Calculated properties

r2SCAN+rVV10 predicts that Br-adsorbed Al(100) (θ = 12.6 Br/nm², initially adsorbate-free surface) (1.27 nm² cell) (remark: a rebuilt layer, which a real surface needn't reach; from a provisional projection) has a baseline mean ICOHP per surviving Al–Al back bond, prior to modification, surface Al that goes on to bond 1 added Br of -1.92 eV and a post-modification mean ICOHP of surviving Al-Al back bonds at surface Al bonded to 1 added Br of -2.18 eV.